DFT results

Zr_Fe in tetragonal FeSi2 (1/8 substitution) was studied in PBEsol, where its lattice parameter along the a axis equals 2.745 Å, its c-axis lattice parameter equals 5.187 Å, its average distance from the dopant site to its 8 nearest neighbors equals 2.583 Å and its per-atom volume change ΔV/V_0 equals 6.900 %.
Within PBEsol, a (11-20) slab of hexagonal TaB2 (t_film = 6.2 Å) is found to have a γ_surf of 2.71 J/m^2.
Within HSE06, Ca_Ba (site 2 of 2) in trigonal Ba3Sc2BiO9 (P-3m1) (1/6 substitution) is found to have a substitution energy E_sub of 0.48 eV.
Within r²SCAN+SOC, Cu_Zn[0] in tetragonal Cu2ZnGaTe4 (I-42m) (32-atom simulation cell) is found to have a density of electronic states g(E) within roughly 0.4 eV on either side of the Fermi level of 0.442 states/eV per atom.
Within r²SCAN+SOC, the (10-10) surface of CaZnPb (P63mc) (12.2 Å film) is found to have a work function of 4.15 eV.
Within SCAN+rVV10, a (010) slab of orthorhombic RaAg2SnS4 (I222) (t_film = 14.5 Å) (remark: doubtful: it includes the strain energy of another functional's geometry) is found to have a γ_surf of 0.41 J/m^2.
Within PBEsol, tetragonal LaPtGe3 (I4mm) is found to have a density of electronic states g(E) within roughly 0.4 eV on either side of the Fermi level of 0.293 states/eV per atom.
A neutral C vacancy (next to 3 Si and 1 Ti) in TiSi2NbC4 (P3m1) (32-atom cell) was studied in r2SCAN, where its average displacement of first-nearest-neighbor atoms away from the defect site equals -0.002 Å and its maximum displacement of a host atom from its unrelaxed position equals 0.220 Å.
Within r2SCAN, a neutral Y vacancy in Mg3Y3PdAuCu (P3) (27-atom cell) is found to have an average displacement of first-nearest-neighbor atoms away from the defect site of -0.057 Å and a maximum displacement of a host atom from its unrelaxed position of 0.382 Å.
tetragonal BaMgGa (P4/nmm) was studied in r2SCAN, where its lattice parameter along the a axis equals 4.762 Å, its c-axis lattice parameter equals 8.081 Å, its density equals 4.193 g/cm^3, its mean NN distance equals 3.098 Å and its mean Ga–neighbor distance (4 nearest neighbors) equals 2.875 Å.
Al_In[0] (site 2 of 4) in orthorhombic In7AlSb8 (Amm2) (32-atom simulation cell, with respect to the elemental phases) was studied in vdW-DF2 (remark: doubtful: it includes the strain energy of another functional's geometry), where its formation energy equals -0.87 eV.
tetragonal PtPd12Bi3 (P4/mmm) was studied in PBEsol, where its density of electronic states g(E) within roughly 0.4 eV on either side of the Fermi level equals 0.782 states/eV per atom.
B_C (next to 6 W) in hexagonal NbW2C3 (P-6m2) (1/12 substitution) was studied in r2SCAN, where its lattice parameter along the a axis equals 2.960 Å, its c-axis lattice parameter equals 8.585 Å, its average distance from the dopant site to its 6 nearest neighbors equals 2.237 Å and its per-atom volume change ΔV/V_0 equals 0.782 %.
Rh_Co (next to 5 Hf and 2 Zr) in orthorhombic Hf3ZrCo2 (Pmc2_1) (1/8 substitution) was studied in optB88-vdW (remark: doubtful: it includes the strain energy of another functional's geometry), where its substitution energy E_sub equals -0.79 eV.
The (11-20) surface of ZnAlSbTe (R3m) (8.7 Å film) was studied in HSE06, where its EA equals 3.55 eV.
Within r2SCAN, tetragonal Sr2MgAg (P4/mmm) is found to have a ΔE_f of -0.13 eV atom⁻¹.
Within PET-OMat-S (machine-learned potential), monoclinic Co4Al2SiGe3 (Cm) is found to have a volume of 13.4 Å^3/atom.
orthorhombic WCrO4 (Cmmm) was studied in r2SCAN (remark: not the ground state), where its density of electronic states g(E) within roughly 0.2 eV on either side of the Fermi level equals 0.159 states/eV per atom, its spin polarization P close to the Fermi level equals 43.25 % and its maximum site-projected spin moment equals 2.583 Bohr magnetons.
A (10-10) slab of hexagonal HfPdAs (P-62m) (t_film = 23.0 Å) was studied in PBEsol, where its γ_surf equals 1.75 J/m^2.
Within r²SCAN+SOC, Sn4S5SeTe2 (Pm) is found to have a density of electronic states g(E) within roughly 0.4 eV on either side of the Fermi level of 0.191 states/eV per atom.
Zn2Ga3AlIn2 (C2/m) was studied in PBEsol, where its mean In–neighbor distance (12 nearest neighbors) equals 2.975 Å.
Br_Se (site 1 of 3) in rhombohedral La8As3Se5 (R-3m) (1/10 substitution) was studied in r²SCAN+rVV10+SOC, where its density of electronic states g(E) within roughly 0.4 eV on either side of the Fermi level equals 0.487 states/eV per atom.
Within r2SCAN, a (110) slab of triclinic SnHgS2 (P-1) (t_film = 9.2 Å) is found to have a γ_surf of 0.20 J/m^2.
monoclinic MgCd5Hg2Se8 (Cm) was studied in WC (remark: doubtful: the gap is so narrow that the bands may be inverted), where its m_h* (harmonic average over directions) equals 0.087 m_e.